First-principles data

| compound | case | method | remark | result |
|---|---|---|---|---|
| hydroxylated anatase TiO2(001), with 4.7 terminal OH per nm² | surface Ti atom (bonded to 6 O; 1.5 Å below the adsorbate-free surface's top heavy atom) beside intact adsorbed trisilylamine, coverage 0.78 per nm² | r2SCAN ΔSCF on r2SCAN+rVV10 geometries | its lab check passed, but had no case like this; the real surface's full reconstruction is left out; less sure, as electrons probably drifted into a level that the hole pulls down; less sure for a transition metal in a compound | Ti 2p3/2 BE shift from the substrate signal -0.19 eV; core-hole screening contribution to the Ti 2p3/2 BE shift relative to the substrate signal 0.14 eV |
| bare C54-TiSi2(001) | surface Ti atom (bonded to 8 Si, and to N of the adsorbate; 0.2 Å above the adsorbate-free surface's top heavy atom; one of 2 alike) beside intact adsorbed ZrCp(NMe2)3, coverage 0.64 per nm² | r2SCAN ΔSCF on r2SCAN+rVV10 geometries | its lab check passed, but had no case like this; the thin slab distorts; the surface is metastable, as it has a lower form; at best metastable, as a reacted form is lower | Ti 2p3/2 BE shift from the substrate signal 0.79 eV; ΔBE_initial(Ti 2p3/2) vs. substrate peak 1.13 eV; core-hole screening contribution to the Ti 2p3/2 BE shift relative to the substrate signal -0.34 eV |
| clean (100) surface of TiN | surface Ti atom (bonded to 5 N, and to Si of the adsorbate; level with the adsorbate-free surface's top heavy atom) beside the adsorbed product of the step SiH2I2 → SiH2I* + I*, adsorbed at a surface density of 0.86 × 10¹⁴ per cm² | r2SCAN ΔSCF on r2SCAN+rVV10 geometries | its lab check passed, but had no case like this; the program warned about the relaxation's electronic state; the product may have lower forms | Ti 2p3/2 BE shift from the substrate signal 0.13 eV; ΔBE_initial(Ti 2p3/2) vs. substrate peak 0.11 eV; core-hole screening contribution to the Ti 2p3/2 BE shift relative to the substrate signal 0.02 eV |